Simulation summary

[rev-vdW-DF2] VW4S9Te (No. 160): enthalpy of formation = -0.86 eV per atom
[N12] germanium selenide (No. 216), P = 2 GPa (remark: doubtful: it includes the strain energy of another functional's geometry): enthalpy referenced to the rock salt (B1) polymorph = 332.6 meV/atom